formula & space group & system & theory & remark & result \\
\hline
YGa2 & P6/mmm & (11-20) surface, 8.5 Å film & optB88-vdW & doubtful: it includes the strain energy of another functional's geometry & surface energy 1.29 J m-2 \\
Al2PAs & R3m & - & PBE & - & calculated electronic band gap 1.35 eV \\
ordered Sc$_{0.75}$In$_{0.25}$N & Pm$\bar{3}$m & neutral In-site vacancy, 32-atom supercell & B3LYP+D3(BJ)-ATM & doubtful & calculated largest eigenvalue gap in the neighborhood of the Fermi level 0.826 eV; net magnetic moment of the simulation cell (spin only) 0.500 Bohr magnetons; largest single-site spin moment (m$_{max}$) 0.058 Bohr magnetons \\
CoCuSn2 & P-3m1 & - & r2SCAN & - & ΔH$_{f}$ 0.07 eV per atom \\
SnTiZr$_{2}$O$_{8}$ & I$\bar{4}$m2 & - & SevenNet-0 (machine-learned potential) & - & Γ-point frequency of the computational cell's topmost phonon branch 850.4 cm-1 \\
W2Mo2SeTe7 & Pm & Bi substituting for Te (site 5 of 7), 1 in 14 & optB88-vdW & doubtful: it includes the strain energy of another functional's geometry & energy of substitution 1.11 eV \\
ordered InGa$_{0.5}$Al$_{0.5}$O$_{3}$ & R$\bar{3}$ & (11$\bar{2}$0) facet, film thickness 5.3 Å & PBEsol & - & ionization potential 6.38 eV \\
AgCu4Al5 & Cm & (010) surface, 4.1 Å film & r2SCAN & doubtful & DOS within ~0.2 eV of E$_{F}$ 0.364 states/eV per atom \\